Calculations on the Li$_{\mathrm{Zn}}$–V$_{\mathrm{O}}$ center in InGaZnO$_{4}$ (indium gallium zinc oxide) (space group P2/m) (Ga and Zn ordered in rows, charge 0, spin 1/2, on the O site with 3 In and 1 Zn at a mean 2.12 Å, about Cs symmetry, nucleus: Zn with 4 O at 1.97 to 2.03 Å, 4.85 Å from the atom with the most spin) with hybrid DFT (HSE06) (remark: this charge is never the stable one) yield a C$_{Q}$(⁶⁷Zn) of 6.25 MHz, an EFG asymmetry (V$_{xx}$ − V$_{yy}$)/V$_{zz}$ of 0.31, a spin density integrated over the atom's Voronoi cell of 0.005 electrons, an integrated s spin density inside the atomic PAW sphere of 0.002 electrons, a p-orbital spin population in the atom's PAW sphere of 0.001 electrons and a d-projected spin magnetization within the atom's PAW sphere of 0.001 electrons.

With DD-PBE0 on HSE06 geometries, we obtain for the Ni$_{\mathrm{Zn}}$ defect in wurtzite zinc monoxide (space group P6$_{3}$mc) (charge +1, spin 3/2, about C3v symmetry, nucleus: Zn with 4 O at 1.95 to 2.04 Å, 3.22 Å from the atom with the most spin, mean of 3 alike) a C$_{Q}$(⁶⁷Zn) of 13.9 MHz and a spin density integrated over the atom's Voronoi cell of 0.003 electrons.

With hybrid DFT (HSE06), we obtain for Zn on Si's site next to Zn on Si's site in diamond cubic Si (space group Fd-3m) (charge 0, spin 1, about D3d symmetry, nucleus: Zn with 3 Si at 2.38 Å and 1 Zn at 2.80 Å, part of the defect, 2.38 Å from the atom with the most spin, mean of 2 alike) (remark: the ground state is unsure; probably depends on the cell's size) a C$_{Q}$(⁶⁷Zn) of 52.8 MHz, an EFG asymmetry (V$_{xx}$ − V$_{yy}$)/V$_{zz}$ of 0.00, a spin density integrated over the atom's Voronoi cell of 0.110 electrons, an integrated s spin density inside the atomic PAW sphere of -0.005 electrons, a p-orbital spin population in the atom's PAW sphere of 0.064 electrons and a d-projected spin magnetization within the atom's PAW sphere of 0.011 electrons.